Computed values

ErZnGa (space group P63/mmc)
functional: DFT-r2SCAN
elastic constant (C11): 192 GPa
elastic constant (C12): 45.6 GPa
elastic constant (C13): 50.2 GPa
elastic constant (C33): 109 GPa
elastic constant (C44): 72.7 GPa

PdRb4As2S8 (space group P-1)
functional: r2SCAN+rVV10
elastic constant (C24): -0.7 GPa
elastic constant (C25): 2.0 GPa
elastic constant (C26): -1.7 GPa
elastic constant (C34): -3.9 GPa
elastic constant (C35): 6.6 GPa
elastic constant (C36): 1.1 GPa

Al2Ga4Sc3 (space group C2/m)
functional: DFT-r2SCAN
elastic constant (C46): 7.7 GPa

Pd7Y3Si4 (space group C2/m)
functional: DFT-r2SCAN
elastic constant (C44): 71.8 GPa
elastic constant (C55): 56.0 GPa
elastic constant (C66): 70.0 GPa
elastic constant (C15): -9.3 GPa
elastic constant (C25): 1.3 GPa
elastic constant (C35): 11.1 GPa

Gd(OH)Se (space group P21/m)
functional: DFT-r2SCAN
elastic constant (C11): 148 GPa
elastic constant (C12): 36.1 GPa
elastic constant (C13): 45.5 GPa
elastic constant (C22): 110 GPa
elastic constant (C23): 33.8 GPa
elastic constant (C33): 94.8 GPa

AlAg2Mg4 (space group R-3m)
functional: DFT-r2SCAN
elastic constant (C11): 96.4 GPa
elastic constant (C12): 54.8 GPa
elastic constant (C13): 28.3 GPa
elastic constant (C33): 81.2 GPa
elastic constant (C44): 18.8 GPa
elastic constant (C14): -15.1 GPa

C18H32Cl2N2O4 (space group P-1)
functional: r2SCAN+rVV10
elastic constant (C11): 18.9 GPa
elastic constant (C12): 11.3 GPa
elastic constant (C13): 7.8 GPa
elastic constant (C22): 20.6 GPa
elastic constant (C23): 10.0 GPa
elastic constant (C33): 21.9 GPa

NbBa3P3O (space group Pnma)
functional: r2SCAN+rVV10
elastic constant (C11): 91.4 GPa
elastic constant (C12): 26.4 GPa
elastic constant (C13): 19.8 GPa
elastic constant (C22): 93.5 GPa
elastic constant (C23): 32.7 GPa
elastic constant (C33): 71.2 GPa

Al5Zn2Sr (space group Immm)
functional: DFT-r2SCAN
elastic constant (C44): 42.6 GPa
elastic constant (C55): 47.3 GPa
elastic constant (C66): 45.7 GPa

BiHf2 (space group C2/m)
functional: DFT-r2SCAN
elastic constant (C46): -2.5 GPa

NiScGe2 (space group Immm)
functional: DFT-r2SCAN
elastic constant (C44): 60.3 GPa
elastic constant (C55): 34.4 GPa
elastic constant (C66): 56.7 GPa

Al5GaRu6 (space group Immm)
functional: DFT-r2SCAN
elastic constant (C44): 136 GPa
elastic constant (C55): 90.9 GPa
elastic constant (C66): 136 GPa

AuPd4Ba7 (space group Cm)
functional: DFT-r2SCAN
elastic constant (C46): 0.4 GPa

Ca6Te5 (space group C2/m)
functional: r2SCAN+rVV10
elastic constant (C46): 6.3 GPa

Nb5Ba3O15 (space group P4/mbm)
functional: DFT-r2SCAN
elastic constant (C11): 292 GPa
elastic constant (C12): 103 GPa
elastic constant (C13): 82.4 GPa
elastic constant (C33): 433 GPa
elastic constant (C44): 77.0 GPa
elastic constant (C66): 108 GPa

Fe12Dy2P7 (space group Pm)
functional: DFT-r2SCAN
elastic constant (C44): 88.6 GPa
elastic constant (C55): 83.3 GPa
elastic constant (C66): 89.8 GPa
elastic constant (C15): -4.2 GPa
elastic constant (C25): 4.5 GPa
elastic constant (C35): 1.0 GPa